First-principles data

formula, system, method, Bader atomic charge q(Ru) in the electronic ground state [e], atoms-in-molecules (AIM) charge on Ru with the core vacancy present and its charge counted [e]
Ru(0001) slab with an ordered (2×2) overlayer of O adatoms in threefold hcp positions (¼ monolayer), "surface Ru atom (bonded to O and 9 Ru, and to N of the adsorbate; 1.1 Å below the adsorbate-free surface's top heavy atom; one of 2 alike) beside intact adsorbed NH, coverage 0.99 × 10¹⁴ cm⁻²", r2SCAN on r2SCAN+rVV10 geometries, 0.41, 0.08